DFT results

DFT (r2SCAN) run on Ag3GaAl (Cmcm) finished: electrons per atom (filled shells, Al 3p) = 2.5, band centre from the Fermi level (filled shells, Al 3p) = -3.84 eV
r2SCAN+U+rVV10 run on triclinic MoBrCl3 (P-1) finished: electrons per atom (filled shells, Mo 4d) = 4.5, electrons per atom (filled shells, Br 4p) = 5.2, band centre from the valence band top (filled shells, Br 4p) = -2.51 eV, electrons per atom (filled shells, Cl 3p) = 5.3, band centre from the valence band top (filled shells, Cl 3p) = -2.51 eV
DFT (r2SCAN) run on hexagonal NaCeSn (P63/mmc) finished: electrons per atom (filled shells, Sn 5p) = 3.2, band centre from the Fermi level (filled shells, Sn 5p) = -1.51 eV
r2SCAN+rVV10 run on triclinic C12H6N2O9Re2 (P-1) finished: electrons per atom (filled shells, Re 5d) = 6.0, band centre from the valence band top (filled shells, Re 5d) = -2.63 eV, electrons per atom (filled shells, C 2p) = 2.3, band centre from the valence band top (filled shells, C 2p) = -5.75 eV, electrons per atom (filled shells, O 2p) = 4.4, band centre from the valence band top (filled shells, O 2p) = -6.31 eV